First-principles data

With ωB97X-D3(BJ), we obtain for gaseous Si(GeH3)Cl3⁻ (doublet, anion of: trichloro(germyl)silane) a largest Cl-Si-Ge angle of 104 degrees.